DFT results

SrCaCuN (Cmcm) was studied in SevenNet-l3i5 (machine-learned potential), where its average volume per atom equals 22 Å³/atom.